formula; symmetry; case; functional; remark; result
c-Si; -; complex of an interstitial C atom and an interstitial N atom (C_i–N_i), charge -1, atom: N with 3 Si at 1.71 to 1.78 Å, part of the defect; PBEsol ΔSCF on r2SCAN geometries; "such values missed their lab check; one k-point can split like atoms by about 0.3 eV"; N 1s core-level binding energy shift relative to substitutional N on the Si site in charge state -1 -0.61 eV
tetragonal (P42/nmc) Hf0.5Zr0.5O2 with Si on 6.25% of the cation sites; -; clamped to the polar phase's (001) plane at +2% biaxial strain, in its own lowest orientation, one quasi-random Hf15Zr15Si2O64 cell; LDA; "not checked against measurements; the tetragonal cell is distorted, and is tetragonal only on average"; calculated band gap (counting any defect levels) 4.02 eV
LaMgCu2; P63/mmc; r2SCAN structure; r2SCAN + spin-orbit coupling + Boltzmann transport with a constant mean free path; not checked against measurements; "orbital MR (B ⊥ I, Bλ = 100 T nm, three-axis average) 1.8 %; orbital MR (B ⊥ I, Bλ = 1000 T nm, three-axis average) 46 %; longitudinal orbital MR ratio [ρ(B) − ρ(0)]/ρ(0) at Bℓ = 100 T nm, three-axis mean 0.45 %; longitudinal orbital MR ratio [ρ(B) − ρ(0)]/ρ(0) at Bℓ = 1000 T nm, three-axis mean 9.5 %"
am-SiO2 with a surface OH concentration of 4.1 per nm²; -; "Hf atom (in Cl2Hf; bonded to 2 Cl, and to 2 O of the surface) of the adsorbed product of the step O-H* + O-HfCl3* → (O)2HfCl2* + HCl (earlier: HfCl4 binds at O-H and loses Cl as HCl), coverage 0.69 per nm²"; HSE06 ΔSCF on r2SCAN+rVV10 geometries; "not checked against measurements; one small patch, and a learned potential made the glass; the surface is metastable, as it has a lower form; the product may have lower forms; less sure for a transition metal in a compound"; Hf 4f7/2 binding energy shift relative to Hf bonded to 4 Cl in gas-phase HfCl4 -0.93 eV
a-Si3N4 with 4.3 NH2/nm² and 4.3 NH/nm²; -; "reaction WF6 → WF5* + F* at a full inhibitor layer of acetic acid (bound by AcOH + NH2* → C2H3O2* + NH3; 4.3 per nm²), 1.16 nm² cell, gas at 10 Pa"; transition-state theory on optB88-vdW//r2SCAN+rVV10; "not checked against measurements; its edge-sharing tetrahedra may be unusually reactive; one patch of a glass that a learned potential made; the product can fall back, so it assumes a further step that takes 1 s; the slab has a lower form; with estimated vibrations"; "log10 of net reaction events per site per second at 250 °C, disregarding competing reactions -4.6; log10 of net reaction events per site per second at 400 °C, disregarding competing reactions -6.3; log10 of net reaction events per site per second at 550 °C, disregarding competing reactions -7.4"
the reaction C2H2* + O* → CHC* + OH* on Ru(10-15); -; -; rev-vdW-DF2; -; "C–H distance in the transition state, breaking bond 1.42 Å; TS H···O distance (bond formation) 1.20 Å; imaginary frequency of the transition state (magnitude, rigid slab) 1449 1/cm; q_ads(TS), net Bader charge -1.38 e; ZPE correction to the forward barrier -0.08 eV"
otherwise clean Si0.5Ge0.5(001)-2×1 with its in-plane lattice constant fixed to that of Si (strain −2.0%); -; "reaction SiH3* → SiH2* + H* (decomposition of an adsorbed fragment; the group's H moves to a surface Si atom that is three or more bonds from its site, and its Si atom bonds to a surface Ge atom that is two bonds from its site) at the two atoms of one dimer (Si-SiH3 and Si-H), 2.36 nm² cell"; r2SCAN+rVV10; "a state with two lone dangling bonds may have a lower, spin-polarized form; one random arrangement of the alloy; the reference surface relaxed to a lower form"; zero-point correction to ΔE_rxn 0.01 eV
interstitial F in a stack of orthorhombic Hf0.5Zr0.5O2 between W(001) electrodes; -; 1.9 Å from the electrode's outer plane at interface 1, 7.5×10¹³ per cm²; PBEsol; "one site in one model; the oxide holds a little charge at the Fermi level; only its sign was checked against measurements"; change in n-type Schottky barrier height, ΔSBH_n (positive with rising EWF) -0.03 eV
the gas-phase reaction SiI4 → SiI3 + I; -; -; rev-vdW-DF2//PBE0-D3(BJ); -; ΔH_298K of reaction 249.7 kJ mol⁻¹
Si3Ge (P-4m2) with Sb on 6.25% of the Ge sites (7.5×10²⁰ cm⁻³); -; ordered alloy, periodic array of neutral dopants, at the undoped r2SCAN lattice, no spin-orbit coupling; LAK on r2SCAN geometries; "not checked against measurements; the sampled k-points may miss some valleys"; ε_F − ε_c 0.421 eV
Al7BN8; Cm, no. 8; Ta atom occupying a B lattice site (Ta_B), an ordered alloy; G0W0 from r2SCAN + r2SCAN relaxation energies; "spin-orbit coupling matters here, and is left out; less sure for a partly filled d or f shell; the host's gap may be too narrow; not converged with the cell's size; not checked against measurements"; trap level E_t − E_v (+2/+1) 3.35 eV
Cu2O(100) with 5.6 bridging OH per nm² (a model of copper's native oxide); -; "reaction O-[C4H12NSi]* + Hf(NMe2)4 → O-Hf(NMe2)3* + [C4H12NSi]NMe2 (Hf(NMe2)4 = tetrakis(dimethylamido)hafnium) at a full inhibitor layer of bis(dimethylamino)dimethylsilane (bound by SiMe2(NMe2)2 + H* → SiC4H12N* + C2H7N; 1.4 per nm²), less one molecule per cell,, 1.43 nm² cell"; r2SCAN+rVV10; not checked against measurements; "apparent activation energy relative to the separated reactants 0.24 eV; ΔE‡ (from the adsorbed state) 1.80 eV; ΔE_rxn (separated reactants → adsorbed products) -0.26 eV; reaction energy from the separated reactants to the separated products -0.53 eV"
Ru atom inserted into amorphous HfO2; -; charge -1, Fermi level at mid-gap, mean over cells' lowest sites; r2SCAN; "not checked against measurements; a learned potential made the glass; the glass settled further in some cells"; "solution energy relative to bulk Ru 4.46 eV; solution energy relative to a free Ru atom -1.81 eV"
MoCl2(OH)⁻(g) → MoCl(OH)⁻(g) + Cl(g); -; -; ωB97M-V//ωB97X-D3(BJ); not checked against measurements; reaction energy for dissociation at 0 K 4.57 eV
amorphous silicon oxycarbide with 9% C and no H (modelled as Si42C10O64); -; reaction Si-O + H2 → Si-H + H-O of one molecule with one Si-O bond, at one 1.67 Å bond picked for a low transition state, with the attacked Si bonded to 4 O, and the leaving O to 2 Si at an angle of 158° to the bond; r2SCAN on r2SCAN+rVV10 geometries; "the same calculation in r2SCAN+rVV10 missed its lab check on reaction energies; the glass is a bond-switching model"; overall reaction energy from the free gas molecule and guest-free glass to the product (negative if downhill) 0.07 eV
elementary step CO2* → CO* + O* on the Si-terminated (011) surface of IrSi (axes b < a < c); -; -; rev-vdW-DF2; not checked against measurements; ΔE_r (each adsorbed species calculated separately) 0.41 eV
CO2 adsorbed on Mo(110) precovered with 6.2 O per nm²; -; 1.12 nm² cell; rev-vdW-DF2; this method missed its lab check on clean surfaces; "E_ads (negative if bound) -0.92 eV; adsorption energy penalty vs. the clean surface (positive = weaker binding) 0.63 eV"
vapor-phase elimination of atomic Br from TaClBr4 to give TaClBr3; -; -; r2SCAN-D4//ωB97X-D3(BJ); not checked against measurements; bond strength (BDE, 0 K) 3.03 eV
MgCu2-type HfMo2; -; -; PBEsol; not checked against measurements; "total Fermi surface area, summed over both spins 26.5 Å⁻²; average carrier speed at the Fermi level 6.29 ×10⁵ m/s; electronic density of states at the Fermi energy, N(E_F) 0.501 states/(eV atom)"
low-k organosilicate glass (SiCOH) with a 1:3 CH3:Si ratio (Si30C10O55H30 supercell); -; reaction Si-CH3 + H2O → Si-OH + CH4 of one molecule with one Si-CH3 bond, at one 1.83 Å bond picked as typical, with the attacked Si bonded to O at 1.61, O at 1.63, O at 1.65 and C at 1.83 Å, and the leaving C to 3 H and 1 Si at angles of 110°, 111° and 112° to the bond; r2SCAN+rVV10; "barely checked against measurements; the glass is a bond-switching model; probably about 0.2 eV too low, to judge by coupled cluster on molecules"; "transition state energy E_TS (referenced to the free gas and pristine glass) 1.70 eV; activation barrier ΔE‡ referenced to the molecule's most stable precursor state at the bond 2.14 eV"
Ga/Nb co-substituted HfO2 (monoclinic, P21/c) with cation fractions of 12.5% and 12.5%, respectively; -; stress-free, one quasi-random Hf24Ga4Nb4O64 cell; r2SCAN+rVV10; not checked against measurements; "Hill bulk modulus, B_H 206 GPa; G_H 89 GPa"
gas-phase reaction GeH2(NMe2)2 → GeH2(NMe2) + NMe2; -; -; CCSD(T)//PBE0-D3(BJ); not checked against measurements; BDE at 298 K 302.7 kJ mol⁻¹
amorphous In-Ga-Zn oxide (In:Ga:Zn = 5:1:6); -; "In atom (bonded to 6 O; to 5 O without the defect; 3.68 Å from the defect) at an O vacancy holding one H (charge -1; as H on metal; the missing O was bonded to 2 In and 2 Zn; nearest metals Zn at 2.0 Å, Zn at 2.1 Å, In at 2.1 Å, In at 2.3 Å and In at 3.7 Å)"; r2SCAN; "not checked against measurements; a learned potential made the glass; metals trap two of the electrons, and in HSE06 such forms are almost never as stable as charge +1; includes a lasting rearrangement of the glass; without the cell's charged background, about 0.2 eV higher per unit of positive charge; with the core hole its sign may differ"; "In 1s BE shift (initial state only) vs. mean In BE of the defect-free film 0.21 eV; initial-state chemical shift of the In 1s XPS binding energy from the same atom's defect-free value 0.06 eV"
the gas-phase dissociation AlH(OSiH3) → AlH + SiH3O; -; -; r2SCAN-D4//ωB97X-D3(BJ); not checked against measurements; bond strength (BDE, 0 K) 4.45 eV
IrCl(CO)3 on the Al/Ir-terminated (110) surface of IrAl; -; -; optB88-vdW//rev-vdW-DF2; "the same calculation in rev-vdW-DF2 missed its lab check; some starts fell apart, so it may be short-lived"; "E_ads (negative if bound) -2.91 eV; formation energy w.r.t. Ir(s) + CH4(g) + H2O(g) + HCl(g) + H2(g) 3.01 eV"
CH3NCCH2 on the Al/Ni-terminated (110) surface of NiAl; -; -; detailed balance with unit sticking on rev-vdW-DF2; this method missed its lab check on binding energies; "desorption rate constant at 200 °C, log10(k/s⁻¹) -0.8; desorption rate constant at 300 °C, log10(k/s⁻¹) 2.6; desorption rate constant at 400 °C, log10(k/s⁻¹) 5.0"
amorphous AlOF; -; ligand transfer F* + Sn(acac)2 → acac* + SnF(acac), which hands acac to a top Al atom (originally bonded to 4 F and 2 O), 1.39 nm² cell; r2SCAN+rVV10; "one site of one small amorphous model; the starting site has a lower form"; ZPVE correction to the adsorption energy before reaction 0 eV
bare TiN(100) versus amorphous SiO2 with 4.1 OH per nm²; -; "initial uptake of (benzene)(1,3-cyclohexadiene)ruthenium after the inhibitor acetic acid (100 Pa; a full layer wherever it stays), precursor at 10 Pa"; transition-state theory on r2SCAN+rVV10 (no better than guessing on published processes); "this method missed its lab check on sticking probabilities; first steps on ideal surfaces, not a film's selectivity; one patch of a glass that a learned potential made; the limits are for a further step that takes 1 s or no time; the slab has a lower form; this approach missed its lab check on selectivity; uptake on SiO2 may be too low; uptake on TiN(100) is rough"; "log₁₀ of uptake rate on TiN(100) over SiO2 (lower limit, 250 °C) -18.7; upper-bound log10 uptake-rate ratio TiN(100)/SiO2 at 250 °C -16.8"
cyclo[CH(SiI2)CHCHCHCH](ads) → Cp(ads) + SiI2(ads) on the mixed Ru/Si-terminated (110) surface of CsCl-structured RuSi; -; -; RPBE//rev-vdW-DF2; not checked against measurements; ΔE_r (each adsorbed species calculated separately) 0.61 eV
La2InSi2; Pbam, no. 55; r2SCAN structure, axes c < a < b; PBEsol; -; average carrier speed at the Fermi level 4.09 ×10⁵ m/s
m-Hf0.5Zr0.5O2 (space group P21/c) with substitutional La at 6.25% of cation sites and F at 3.12% of anion sites; -; stress-free, one quasi-random Hf15Zr15La2O62F2 cell; HSE06; not checked against measurements; orientationally averaged ε_∞ 4.31
wurtzite GaN; P6_3mc, no. 186; interstitial Ti atom (Ti_i), in its lowest form at each charge; HSE06; not checked against measurements; "relaxation volume in charge state +2 with the Fermi level at the valence band maximum 14.4 Å³; relaxation volume (charge state +2, electron reservoir at the CBM) 26.6 Å³; ∂E^f/∂ε_biax, (001) plane, tensile ε > 0, q = +2, E_F = VBM -382 meV/%; rate of change of formation energy with axial tensile strain, stress applied along [100] only, charge +2, electron chemical potential at the valence band maximum -130 meV/%"